Calculated properties

[vdW-DF3-opt2] Ti4SnPN2 (P-6m2): density of states within about 0.2 eV of the Fermi energy = 0.549 states/eV per atom
[HSE06] Ni4Zn3Ge (I4/mmm), (100) facet, 7.7 Å thin film: density of states within about 0.2 eV of the Fermi energy = 0.371 states/eV per atom
[r²SCAN] Hf3Co2NiSi3 (P3m1), (11-20) surface, 5.9 Å film: density of states within about 0.2 eV of the Fermi energy = 0.830 states/eV per atom
[PBEsol] Ca2Ni3CuSi2 (P3m1), (11-20) facet, 9.9 Å thin film: density of states within about 0.2 eV of the Fermi energy = 0.601 states/eV per atom
[BEEF-vdW] Au5Ag6Ga, (001)-cut slab, t_film ≈ 12 Å, surface ∥ parent {110}_tet, Cd replacing the outermost Ag: density of states within about 0.2 eV of the Fermi energy = 0.299 states/eV per atom
[PBEsol] TiPd4Ni3Ge4 (P-42m), (001) facet, 6.4 Å thin film: density of states within about 0.2 eV of the Fermi energy = 0.685 states/eV per atom, largest atomic spin magnetic moment = 0.000 Bohr magnetons
[optB86b-vdW] PuSb (Fm-3m), (001) facet, 12.3 Å thin film: density of states within about 0.2 eV of the Fermi energy = 4.430 states/eV per atom, spin polarisation of the electronic states near the Fermi level = 97.60 %, largest atomic spin magnetic moment = 5.089 Bohr magnetons
[HSE06] SrRh2Bi2 (P21/m), (100) facet, 9.6 Å thin film: density of states within about 0.2 eV of the Fermi energy = 0.402 states/eV per atom
[vdW-DF2] Sc5Co4Pd (P4/mmm), (110) facet, 4.3 Å thin film: density of states within about 0.2 eV of the Fermi energy = 0.980 states/eV per atom
[MS-B86bl] AuNiSb (F-43m), (110) facet, 8.5 Å thin film: density of states within about 0.2 eV of the Fermi energy = 0.551 states/eV per atom
[r2SCAN+D3(BJ)-ATM] Ti3Ru4Al (I4/mmm): density of states within about 0.2 eV of the Fermi energy = 0.358 states/eV per atom
[r²SCAN] VPt2Pd6 (Fmmm), (100) surface, 7.7 Å film: density of states within about 0.2 eV of the Fermi energy = 1.037 states/eV per atom
[HSE12s] Ag3Zn3In (P63/m), (0001) facet, 11.6 Å thin film: density of states within about 0.2 eV of the Fermi energy = 0.237 states/eV per atom
[r²SCAN] In2GeSTe2 (I4mm), (110) surface, 8.9 Å film (remark: doubtful: the cell's symmetry or starting geometry may have kept it from a lower structure): density of states within about 0.2 eV of the Fermi energy = 0.354 states/eV per atom
[vdW-DF2] CrMnAl2 (P4mm), (110) facet, 10.2 Å thin film: density of states within about 0.2 eV of the Fermi energy = 0.688 states/eV per atom
[r²SCAN] TiCoP (Pnma), (001) facet, 6.8 Å thin film: density of states within about 0.2 eV of the Fermi energy = 0.850 states/eV per atom
[PBEsol] Ti2V3Si4 (P21/c), (010) facet, 12.8 Å thin film: density of states within about 0.2 eV of the Fermi energy = 0.657 states/eV per atom
[AM05] Sc3RuPd2 (P4/mmm), (101) facet, 9.2 Å thin film: density of states within about 0.2 eV of the Fermi energy = 0.660 states/eV per atom
[PBEsol+D3(BJ)] BaSrAu4 (P6/mmm), (11-20) surface, 9.5 Å film: density of states within about 0.2 eV of the Fermi energy = 0.376 states/eV per atom
[r2SCAN+D3(BJ)] V2MoTe6 (C2/m), sheet, 1 layer: density of states within about 0.2 eV of the Fermi energy = 0.325 states/eV per atom
[HISS] PdAu2Sn2 (C2/c), (001) surface, 13.1 Å film: density of states within about 0.2 eV of the Fermi energy = 0.333 states/eV per atom
[HSE06] Gd2CCl (R-3m), (11-20) surface, 7.3 Å film: density of states within about 0.2 eV of the Fermi energy = 0.163 states/eV per atom, spin polarisation of the electronic states near the Fermi level = 90.79 %, largest atomic spin magnetic moment = 7.116 Bohr magnetons
[HSE06] TaCu (P4/nmm), (100) facet, 11.1 Å thin film: density of states within about 0.2 eV of the Fermi energy = 0.611 states/eV per atom
[TASK] Rh2CuAl (Fm-3m), (110) facet, 10.4 Å thin film (remark: doubtful): density of states within about 0.2 eV of the Fermi energy = 0.763 states/eV per atom